{"compound": "Ti3Ag3Au", "space_group": "Amm2", "method": "optB88-vdW", "remark": "doubtful: it includes the strain energy of another functional's geometry", "relative energy taking the Cmcm atomic ordering with 56% unlike-species pairs as zero [meV per atom]": -0.362}